Calculated properties

When Rb3Cr3Se2S4 (P1) is calculated with HISS (remark: doubtful), the hole mass (harmonic mean over directions) is 0.683 m_e.